With DFT-PBEsol, we obtain for Pt2Cu5Ge (Pbam) a ΔHf of -0.19 eV atom⁻¹.
With DFT-HSE06, we obtain for a neutral zinc interstitial (Zn_i) in Zn3Al2Zr3N8 (Cm) (32-site supercell) a theoretical widest band gap in the vicinity of the Fermi level of 1.266 eV and a theoretical highest occupied to lowest unoccupied eigenvalue gap of 1.149 eV.
Calculations on a neutral fluorine vacancy (V_F) (6-fold site) in Cs2KZrOF5 (I4mm) (30-atom cell, μi = μi(pure element)) with DFT-PBEsol yield a formation enthalpy of 6.30 eV.
With DFT-HSE06, we obtain for Pd2Au16In9 (Cm) (intermediate pair) a density of electronic states g(E) within roughly 0.4 eV on either side of the Fermi level of 0.282 states/eV per atom.
Measurements on bulk PbO2 (β, P42/mnm) find an optical gap of 1.7 eV. With DFT-HSE06, we obtain for a PbO2(100) slab (Pnma) (d_slab = 16.3 Å) a theoretical energy gap of 0.57 eV.
Calculations on PdNi2 (P-3m1) with PET-OMat-S (machine-learned potential) yield a lowest zone-center optical phonon frequency (negative if imaginary) of 59.73 1/cm.
With DFT-PBEsol, we obtain for a Sr3PbTe4(110) slab (P4/mmm) (d_slab = 6.6 Å) an ionization potential (IP) of 4.68 eV.
Calculations on LaPtAuGa2 (P4/nmm) with DFT-PBEsol (remark: doubtful) yield a density of electronic states g(E) within roughly 0.2 eV on either side of the Fermi level of 0.534 states/eV per atom.
Calculations on a lithium dopant on a zinc site (Li_Zn) in CdSnZnO3 (P21/m) (1-in-4 replacement) with r2SCAN+D3(BJ) yield an a of 5.150 Å, a lattice parameter b of 4.314 Å, a unit cell dimension c of 7.294 Å, a mean dopant-site bond length (CN = 5) of 2.090 Å and a volumetric strain based on volume per atom of -0.823 %.
With DFT-HSE06, we obtain for an arsenic dopant on a sulfur site (As_S) (site 4 of 4) in RbSbS2 (P-1) (1-in-16 replacement) an a of 6.728 Å, a lattice parameter b of 6.669 Å, a unit cell dimension c of 12.15 Å, an average nearest-neighbor distance at the doped site of 2.626 Å and a volumetric strain based on volume per atom of 1.718 %.
With DFT-r2SCAN, we obtain for a neutral arsenic antisite on the bismuth site (As_Bi) in Rh2AsBi (P21/c) (32-atom cell, μi = μi(pure element)) a formation enthalpy of -0.13 eV.
With vdW-DF-cx, we obtain for a neutral fluorine interstitial (F_i) in LiCaGaF6 (P312) (27-atom cell, μi = μi(pure element)) (remark: doubtful: it includes the strain energy of another functional's geometry) a formation enthalpy of 0.40 eV.